First-principles data

## tetragonal (P42/nmc) Hf0.25Zr0.75O2 with uncompensated vacancies on 4.69% of the O sites, stress-free, one quasi-random Zr24Hf8O61 cell
DFT (LDA) results
remark: not checked against measurements
theoretical band-gap energy (counting any defect levels): 0.66 eV